Simulation summary

bare TiN(100) versus amorphous Al2O3 with 7.2 OH per nm², initial uptake of Mo(C6H6)2 after the inhibitor acetic acid (100 Pa; a layer with a one-molecule gap in each cell wherever it stays), precursor at 10 Pa by transition-state theory on optB88-vdW//r²SCAN+rVV10 (no better than guessing on published processes) (remark: r2SCAN+rVV10 missed its lab check on sticking probabilities; first steps on ideal surfaces, not a film's selectivity; one patch of a glass that a learned potential made; the limits are for a further step that takes 1 s or no time; the slab has a lower form; this approach missed its lab check on selectivity; uptake on Al2O3 is rough; uptake on TiN(100) is rough) => lower limit of log10 of the uptake rate on TiN(100) over that on Al2O3 (150 °C) -9.5, upper limit of log10 of the uptake rate on TiN(100) over that on Al2O3 (150 °C) 21.9